PBE0-D3(BJ)//ωB97X-D3(BJ) predicts that the gas-phase reaction between SiH(CH3)3 and SiF2 yielding the insertion product CH3Si(CH3)2SiHF2 has a H(products) − H(reactants) at 298 K of -137.8 kJ mol⁻¹.
rev-vdW-DF2 predicts that the surface step RhCl(CO)2* + B* → Rh(CO)2* + BCl* on an Rh(211) slab carrying 10.3 preadsorbed B atoms per nm² (slab area 1.07 × 10⁻¹⁴ cm² per cell) (remark: the surface itself rearranges) has a d_TS(Rh-Cl), breaking bond of 2.67 angstrom, a d(Cl–B) at the transition state for the incipient bond of 2.43 angstrom, a TS imaginary mode frequency with a frozen slab (absolute value) of 120 cm^-1, a net charge on the adsorbate at the saddle point (Bader partitioning) of -0.33 e and a change in forward activation energy on including zero-point energy of -0.04 eV.
rev-vdW-DF2//r2SCAN+rVV10 gives the removal of one surface atom as SiH3(g) on 4H-SiC(000-1) with one H on each top C atom, after adsorbing 8.1 H per nm² (periodic surface cell, 0.98 nm² in area) (remark: not checked against measurements; a rebuilt layer, which a real surface needn't reach; an upper bound; on the hexagonally stacked one of this polytype's two terraces) a lowest-energy removal cost among the sites examined, any ligands taken off the surface of 3.56 eV.
r2SCAN+rVV10 gives a ferroelectric Pca2_1 Hf0.5Zr0.5O2(001) film sandwiched between Mo(110) electrodes under short-circuit conditions (8 cation planes thick, ordered alloy, bcc Mo strained to fit the film, abrupt single-domain model, polarization counted from cubic fluorite, with Zn in place of all the outermost cations and 1 O removed for each outermost cation at its top interface, polarized toward the top interface, at the interface that the polarization points away from) (remark: not checked against measurements; the film became distorted at an interface) an O(film)–Mo(electrode) contacts per unit interface area of 18.9 per nm², a minimum d(O–Mo) across the interface (film O, electrode Mo) of 2.07 angstrom, an average O–Mo contact length (O in the film, Mo in the electrode) of 2.18 angstrom, a Zr(film)–Mo(electrode) contacts per unit interface area of 13.9 per nm², a minimum d(Zr–Mo) across the interface (film Zr, electrode Mo) of 2.94 angstrom and an average Zr–Mo contact length (Zr in the film, Mo in the electrode) of 3.41 angstrom.